Calculated properties

Crystal, Space group, System, Functional, Result
HfZrS4, -, sheet, PBEsol, lattice constant a 3.613 Å; lattice constant b 6.254 Å; height between the outermost atoms 2.900 Å
Mg2Hg, Pnma, "Pb substituting for Hg, 1 in 8", PBEsol, lattice constant a 6.208 Å; lattice constant b 4.608 Å; lattice constant c 8.885 Å; mean distance from the doped site to its 10 nearest neighbours 3.092 Å; change in volume per atom 2.423 %
KMn2As2, "I4/mmm, tetragonal", "Al(Mn) center, 1 in 10", PBE, lattice constant a 3.995 Å; lattice constant c 14.11 Å; mean distance from the doped site to its 4 nearest neighbours 2.505 Å; change in volume per atom 2.055 %
HgZnSTe, R3m, "Cl substituting for S (next to 4 Hg), 1 in 8", PBE, lattice constant a 4.322 Å; lattice constant c 42.91 Å; mean distance from the doped site to its 4 nearest neighbours 3.021 Å; change in volume per atom 2.568 %
InGaAs2, "Cm, monoclinic", -, r2SCAN, lattice constant a 21.58 Å; lattice constant b 4.155 Å; lattice constant c 7.235 Å; β of the conventional cell 109.3 °
Ga5P2As3, "I-4m2, tetragonal", -, LDA, lattice constant a 3.905 Å; lattice constant c 27.63 Å
tetragonal tungsten disilicide, -, "Ti(W) center, under +2% of biaxial strain in the (001) plane, 1 in 9", PBEsol, lattice constant a 3.266 Å; lattice constant c 7.793 Å; mean distance from the doped site to its 10 nearest neighbours 2.636 Å; change in volume per atom 0.311 %
Na4AgCl3Br2, "Immm, orthorhombic", -, PBEsol, lattice constant a 4.028 Å; lattice constant b 5.721 Å; lattice constant c 20.04 Å; density 3.350 g/cm³; mean distance to the nearest neighbour 2.785 Å; mean distance from Na to its 6 nearest neighbours 2.869 Å
BaSrZrTiO6, P42/m, "Hf substituting for Zr, 1 in 4", PBEsol, lattice constant a 5.703 Å; lattice constant c 8.081 Å; mean distance from the doped site to its 6 nearest neighbours 2.072 Å; change in volume per atom -0.169 %
TaSi3C4, "P3m1, trigonal", -, PBEsol, lattice constant a 3.150 Å; lattice constant c 10.56 Å; density 5.730 g/cm³; mean distance to the nearest neighbour 1.920 Å; mean distance from Ta to its 4 nearest neighbours 2.063 Å
SnGe2, "P3m1, trigonal", -, r2SCAN, lattice constant a 4.236 Å; lattice constant c 10.38 Å
Mg6CdZnO8, "P2/m, monoclinic", -, r2SCAN, lattice constant a 5.240 Å; lattice constant b 3.018 Å; lattice constant c 10.09 Å